Calculated properties

binary-encounter-Bethe (BEB) theory on G0W0 levels//ωB97X-D3(BJ) run on gaseous RhCp(CO), name: carbonyl(cyclopentadienyl)rhodium (remark: not checked against measurements; a ground state's spin is unsure) finished: Maxwellian-averaged ionization rate coefficient at an electron temperature of 2 eV = 1.5e-15 m³/s, Maxwellian-averaged ionization rate coefficient at an electron temperature of 3 eV = 8.2e-15 m³/s, Maxwellian-averaged ionization rate coefficient at an electron temperature of 5 eV = 4e-14 m³/s, Maxwellian-averaged ionization rate coefficient at an electron temperature of 10 eV = 1.7e-13 m³/s
binary-encounter-Bethe (BEB) theory on Hartree-Fock orbitals with an ωB97M-V threshold run on gaseous MnCp(C2H4)(CO)2, name: dicarbonyl(cyclopentadienyl)(ethylene)manganese (remark: not checked against measurements) finished: Maxwellian-averaged ionization rate coefficient at an electron temperature of 2 eV = 7.6e-16 m³/s, Maxwellian-averaged ionization rate coefficient at an electron temperature of 3 eV = 5e-15 m³/s, Maxwellian-averaged ionization rate coefficient at an electron temperature of 5 eV = 2.9e-14 m³/s, Maxwellian-averaged ionization rate coefficient at an electron temperature of 10 eV = 1.5e-13 m³/s
binary-encounter-Bethe (BEB) theory on G0W0 levels//ωB97X-D3(BJ) run on gaseous Zn(CH2tBu)Cl, name: chloro(neopentyl)zinc (remark: not checked against measurements) finished: Maxwellian-averaged ionization rate coefficient at an electron temperature of 2 eV = 3.8e-16 m³/s, Maxwellian-averaged ionization rate coefficient at an electron temperature of 3 eV = 3.5e-15 m³/s, Maxwellian-averaged ionization rate coefficient at an electron temperature of 5 eV = 2.5e-14 m³/s, Maxwellian-averaged ionization rate coefficient at an electron temperature of 10 eV = 1.4e-13 m³/s
binary-encounter-Bethe (BEB) theory on G0W0 levels//ωB97X-D3(BJ) run on gaseous VO(OMe)2, name: dimethoxooxovanadium (remark: not checked against measurements) finished: Maxwellian-averaged ionization rate coefficient at an electron temperature of 2 eV = 2.7e-16 m³/s, Maxwellian-averaged ionization rate coefficient at an electron temperature of 3 eV = 2.4e-15 m³/s, Maxwellian-averaged ionization rate coefficient at an electron temperature of 5 eV = 1.7e-14 m³/s, Maxwellian-averaged ionization rate coefficient at an electron temperature of 10 eV = 9.2e-14 m³/s
binary-encounter-Bethe (BEB) theory on G0W0 levels//ωB97X-D3(BJ) run on gaseous Al(allyl)3, name: tris(allyl)aluminium (remark: not checked against measurements) finished: Maxwellian-averaged ionization rate coefficient at an electron temperature of 2 eV = 1.1e-15 m³/s, Maxwellian-averaged ionization rate coefficient at an electron temperature of 3 eV = 7.4e-15 m³/s, Maxwellian-averaged ionization rate coefficient at an electron temperature of 5 eV = 4.3e-14 m³/s, Maxwellian-averaged ionization rate coefficient at an electron temperature of 10 eV = 2.1e-13 m³/s
binary-encounter-Bethe (BEB) theory on G0W0 levels//ωB97X-D3(BJ) run on gaseous OsF5, name: osmium pentafluoride (remark: not checked against measurements) finished: Maxwellian-averaged ionization rate coefficient at an electron temperature of 2 eV = 3.8e-17 m³/s, Maxwellian-averaged ionization rate coefficient at an electron temperature of 3 eV = 5.5e-16 m³/s, Maxwellian-averaged ionization rate coefficient at an electron temperature of 5 eV = 5.9e-15 m³/s, Maxwellian-averaged ionization rate coefficient at an electron temperature of 10 eV = 4.5e-14 m³/s
binary-encounter-Bethe (BEB) theory on Hartree-Fock orbitals with an ωB97M-V threshold run on gaseous YH(OiPr)2, name: hydridodiisopropoxoyttrium (remark: not checked against measurements) finished: Maxwellian-averaged ionization rate coefficient at an electron temperature of 2 eV = 5.7e-16 m³/s, Maxwellian-averaged ionization rate coefficient at an electron temperature of 3 eV = 4.4e-15 m³/s, Maxwellian-averaged ionization rate coefficient at an electron temperature of 5 eV = 2.9e-14 m³/s, Maxwellian-averaged ionization rate coefficient at an electron temperature of 10 eV = 1.5e-13 m³/s
binary-encounter-Bethe (BEB) theory on G0W0 levels//ωB97X-D3(BJ) run on gaseous CF3COMe, name: 1,1,1-trifluoroacetone (remark: not checked against measurements) finished: Maxwellian-averaged ionization rate coefficient at an electron temperature of 2 eV = 5.6e-17 m³/s, Maxwellian-averaged ionization rate coefficient at an electron temperature of 3 eV = 6.9e-16 m³/s, Maxwellian-averaged ionization rate coefficient at an electron temperature of 5 eV = 6.6e-15 m³/s, Maxwellian-averaged ionization rate coefficient at an electron temperature of 10 eV = 4.8e-14 m³/s
binary-encounter-Bethe (BEB) theory on Hartree-Fock orbitals with an ωB97M-V threshold run on gaseous Ga(NH2)(NHtBu)2, name: amidobis(tert-butylamido)gallium (remark: not checked against measurements) finished: Maxwellian-averaged ionization rate coefficient at an electron temperature of 2 eV = 6.9e-16 m³/s, Maxwellian-averaged ionization rate coefficient at an electron temperature of 3 eV = 5.3e-15 m³/s, Maxwellian-averaged ionization rate coefficient at an electron temperature of 5 eV = 3.6e-14 m³/s, Maxwellian-averaged ionization rate coefficient at an electron temperature of 10 eV = 2e-13 m³/s
binary-encounter-Bethe (BEB) theory on G0W0 levels//ωB97X-D3(BJ) run on gaseous Ti(NHMe)(NMe2)3, name: tris(dimethylamido)(methylamido)titanium (remark: not checked against measurements) finished: Maxwellian-averaged ionization rate coefficient at an electron temperature of 2 eV = 1.7e-15 m³/s, Maxwellian-averaged ionization rate coefficient at an electron temperature of 3 eV = 1.1e-14 m³/s, Maxwellian-averaged ionization rate coefficient at an electron temperature of 5 eV = 5.8e-14 m³/s, Maxwellian-averaged ionization rate coefficient at an electron temperature of 10 eV = 2.7e-13 m³/s
binary-encounter-Bethe (BEB) theory on G0W0 levels//ωB97X-D3(BJ) run on gaseous MoO2(Me-amd), name: (N,N'-dimethylacetamidinato)dioxomolybdenum (remark: not checked against measurements) finished: Maxwellian-averaged ionization rate coefficient at an electron temperature of 2 eV = 6.4e-16 m³/s, Maxwellian-averaged ionization rate coefficient at an electron temperature of 3 eV = 4.7e-15 m³/s, Maxwellian-averaged ionization rate coefficient at an electron temperature of 5 eV = 2.9e-14 m³/s, Maxwellian-averaged ionization rate coefficient at an electron temperature of 10 eV = 1.5e-13 m³/s